{"formula": "amorphous In-Ga-Zn oxide (In:Ga:Zn = 5:1:6)", "case": "O atom (neighbours Zn at 1.91 Å (which has 3 O), Zn at 1.97 Å (4 O), Zn at 2.03 Å (4 O), Zn at 2.07 Å (4 O); 2.57 Å from the defect) at an O vacancy holding one H (charge -1; as H on metal; the missing O was bonded to 1 In, 1 Ga and 2 Zn; nearest metals Zn at 2.0 Å, In at 2.1 Å, Zn at 2.3 Å, Ga at 2.4 Å and Zn at 2.9 Å)", "xc": "LAK on r²SCAN geometries", "remark": "such values missed their lab check; a learned potential made the glass; it may ionize in a larger cell; metals trap two of the electrons, and in HSE06 such forms are almost never as stable as charge +1; the sign means little, as η is near 1", "C_Q(¹⁷O) [MHz]": 1.48, "η (EFG)": 0.96}
{"formula": "amorphous Ga-Zn oxide (Ga:Zn = 5:1)", "case": "O atom (bonded to 3 Ga; 3.20 Å from the defect) at interstitial H (charge -1; as a hydroxyl; nearest metals Ga at 2.3 Å, Zn at 2.8 Å, Ga at 3.0 Å, Ga at 3.1 Å and Ga at 3.1 Å)", "xc": "LAK on r²SCAN geometries", "remark": "such values missed their lab check; a learned potential made the glass; metals trap two of the electrons, and in HSE06 such forms are almost never as stable as charge +1", "C_Q(¹⁷O) [MHz]": 4.77}